Al (Fm-3m), Zn solute atom at an Al lattice site, coherent TB on (111),, relative to the bulk site by PBEsol on rescaled r2SCAN geometries (VASP) (remark: not checked against measurements) => site energy at 0.0 Å from the fault center (hexagonal stacking) 0.003 eV, E_site at d = 2.3 Å from the fault center (cubic layer) 0.008 eV, E_site at d = 4.6 Å from the fault center (cubic layer) -0.007 eV